First-principles data

- PtV2Se6 (space group C2/m, monoclinic), free-standing 2D crystal, 1L: rVV10 cleavage energy 0.5 J/m2